Calculated properties

| crystal | system | functional | remark | result |
|---|---|---|---|---|
| bare Si(100), with buckled dimers (p(2×2)) | one impact of a neutral 50 eV Ne atom, incident along the normal, aimed at a point 0.1 Å from the highest Si atom, on a line that passes 0.10 Å from Si at the top and 1.82 Å from Si 1.4 Å below the top, slab at 0 K, depths below the host's highest atom, negative above it | r2SCAN molecular dynamics | the pseudopotentials make the closest collision's repulsion too low; one trajectory, not a mean | slab KE at t = 31.1 fs 37.63 eV; slab KE at t = 45.6 fs 28.70 eV; slab KE at t = 86.4 fs 14.89 eV; slab KE at t = 506.5 fs 4.59 eV |
| fluorinated m-HfO2(-111) slab with F coverage of 18.3 nm⁻² | one impact of a neutral 25 eV He atom, incident along the normal, on a line that passes 1.14 Å from F 1.0 Å above the top and 1.30 Å from Hf 0.5 Å below the top, slab at 0 K, depths below the host's highest atom, negative above it | r2SCAN molecular dynamics | the total energy wasn't well conserved; one trajectory, not a mean | slab KE at t = 0.4 fs 0.00 eV; slab KE at t = 2.2 fs 0.00 eV; slab KE at t = 4.1 fs 0.00 eV; slab KE at t = 6.1 fs 0.07 eV; slab KE at t = 8.1 fs 0.54 eV; slab KE at t = 10.2 fs 0.87 eV |
| clean Si0.5Ge0.5(100)-p(2×2) surface with buckled dimers | one impact of a neutral 15 eV Ar atom, incident along the normal, aimed at a point 0.1 Å from the middle of the widest gap between the top atoms, on a line that passes 0.51 Å from Ge 2.9 Å below the top and 1.52 Å from Ge 4.3 Å below the top, slab at 0 K, depths below the host's highest atom, negative above it | r2SCAN molecular dynamics | one trajectory, not a mean | slab KE at t = 48.7 fs 2.52 eV; slab KE at t = 63.6 fs 5.21 eV; slab KE at t = 91.8 fs 4.00 eV; slab KE at t = 121.5 fs 2.51 eV; slab KE at t = 161 fs 1.81 eV; slab KE at t = 186.6 fs 2.75 eV |